Computed values

compound  space group  functional  calculated band gap with spin-orbit coupling [eV]
Ce₄PaP₅  I4/m, no. 87  r²SCAN  0.00
TiRh₆Ir  Fm3̄m, no. 225  r²SCAN  0.00
Sc₂Rh₅Te  Pbam, no. 55  r²SCAN  0.00
AlPaVO6  P312  HSE06  2.75
LaInO  P4/nmm, no. 129  HSE06  0.00
Sc₂NiPt  P4/mmm, no. 123  r²SCAN  0.00
Ti₃SnH₂  Ama2, no. 40  r²SCAN  0.00
CoInTaSe₃  P2₁/m, no. 11  r²SCAN  0.00
Cu₁₅Nb₂V₃S₂₀  P4̄2m, no. 111  HSE06  2.04
Pt₇Ge₂B₂  Cmmm, no. 65  r²SCAN  0.00
Na₂Sc₂Bi₂O  I4/mmm, no. 139  HSE06  0.00
Ba₂Mg₃Bi₄  Cmce, no. 64  r2SCAN+rVV10  0.00
InTeS  Cmcm, no. 63  HSE06  0.00
NaTl₄F₁₂  I4/mmm, no. 139  r²SCAN  0.00
ordered SrMg₂Sn₀.₅Ge₁.₅  P4̄m2, no. 115  r²SCAN  0.00
YPtCuSi₂  P4/nmm, no. 129  r²SCAN  0.00
BaAg₄Au₈  I4/mmm, no. 139  r²SCAN  0.00
MgTi3Ir4  R-3m  r²SCAN  0.00
BaIr₂GeP  I4mm, no. 107  r²SCAN  0.00
Au₂SnTe₂  R3̄m, no. 166  HSE06  0.00
MnHfSe₄  P2/m, no. 10  r2SCAN+rVV10  0.00
Y₂PtGa₁₀  I4/mmm, no. 139  r²SCAN  0.00
SrInP  P4/nmm  HSE06  0.00
Cu2Au4GaSb  R-3m  r²SCAN  0.00
Ca₂Cu₂Sn₃  Cmcm, no. 63  r²SCAN  0.00
Ba₂Ir₂Si₂B  C2/m, no. 12  r²SCAN  0.00
Sc₄CoPt  C2/c, no. 15  r²SCAN  0.00
La₂Fe₃IrGe₄  P4̄m2, no. 115  r²SCAN  0.00
Pt₂VSe₆  P2₁/m, no. 11  r2SCAN+rVV10  0.00
PtAlCrO₆  P4₂nm, no. 102  r²SCAN  0.00
Cr₅Te₂Se₆  C2/m, no. 12  r²SCAN  0.00
BaCa₂Au  Immm, no. 71  r²SCAN  0.00